formula  symmetry  system  theory  remark  result
CuGa2SiN4  P-6m2  +2.25% biaxial strain in the (0001) plane  MACE-MPA-0 (machine-learned potential)  -  E(ε) − E(0) 13.61 meV/atom; average in-plane stress (σ_xx + σ_yy)/2 (tensile > 0) 8.739 GPa
SnZnS2  P4/mmm, no. 123  -  r2SCAN  -  E_form -0.41 eV/atom
LiAlS2  R3m, no. 160  on the lattice of LiAlSe2  PBEsol  without LO-TO splitting  highest optical phonon frequency at Γ 533 cm-1
ordered In2S1.5Se1.5  R32, no. 155  -2.4% biaxial strain in the (10-10) plane  PET-MAD-S 1.6 (machine-learned potential)  -  E(ε) − E(0) 8.184 meV/atom; average in-plane stress (σ_xx + σ_yy)/2 (tensile > 0) -2.295 GPa
TaNb2N3  Amm2, no. 38  -  r2SCAN  -  E_form -1.34 eV/atom
PtPdGe2  Pmn2_1, no. 31  -  LDA  -  density of electronic states g(E) within roughly 0.2 eV on either side of the Fermi level 0.280 states/eV per atom
Mn2P2O7  P2_1/c, no. 14  -0.8% biaxial strain in the (001) plane  RPBE  not the ground state  total magnetic moment per atom 0.91 μ_B/atom
WMoSe2Te2  P3m1  -  rev-vdW-DF2  -  volume per atom 22.9 Å3/atom
VNbCN  P3m1  -1.5% biaxial strain in the (0001) plane  r2SCAN  -  density of electronic states g(E) within roughly 0.2 eV on either side of the Fermi level 0.466 states/eV per atom; mean Fermi velocity ⟨v_F⟩ 3.644 10⁵ m/s; E(ε) − E(0) 10.13 meV/atom; average in-plane stress (σ_xx + σ_yy)/2 (tensile > 0) -10.95 GPa
NaCoO2  Pmmn, no. 59  -  optB86b-vdW+U  doubtful: it includes the strain energy of another functional's geometry  ΔE relative to R-3m 199.5 meV/atom
ordered CuIn0.5Al0.5Te2  I-4, no. 82  -1.2% uniaxial strain along [110]  LDA  -  effective mass of electrons 0.05 m₀
ordered Al0.5Ga1.5O3  Cm, no. 8  +1.5% biaxial strain in the (001) plane  GFN1-xTB (tight binding)  -  E(ε) − E(0) 3.925 meV/atom; average in-plane stress (σ_xx + σ_yy)/2 (tensile > 0) 3.708 GPa